Simulation summary

Task: estimate the r2SCAN with spin–orbit coupling result for ZrTe5 (Cm) (remark: The undoped crystal's own electrons and holes change the coefficient by 10 μV/K or more up to 10¹⁸ per cm³ at 300 K, up to 10¹⁹ at 600 K and up to 10²⁰ at 900 K, and the second set's often at heavier doping and lower temperature too. Those values hang on the gap, and on giving electrons and holes the same relaxation time. r2SCAN usually makes a gap too narrow. HSE06 gives these bands a gap of 0.29 eV).
Answer: largest principal value of the undoped σ/τ tensor at 300 K 0.057 ×10¹⁸ per Ω m s, largest principal value of the undoped σ/τ tensor at 600 K 1.4 ×10¹⁸ per Ω m s, largest principal value of the undoped σ/τ tensor at 900 K 5.5 ×10¹⁸ per Ω m s, intrinsic conductivity per relaxation time σ/τ at 300 K along the second most conductive axis 0.055 ×10¹⁸ per Ω m s, intrinsic conductivity per relaxation time σ/τ at 600 K along the second most conductive axis 1.2 ×10¹⁸ per Ω m s and intrinsic conductivity per relaxation time σ/τ at 900 K along the second most conductive axis 4.5 ×10¹⁸ per Ω m s